1. Ta$_{2}$NbMo$_{2}$S$_{10}$ (space group P1), nitrogen substitutional on sulfur (site 5 of 10), 1 in every 20 substituted: rev-vdW-DF2 (remark: doubtful: it includes the strain energy of another functional's geometry) energy of substitution 1.42 eV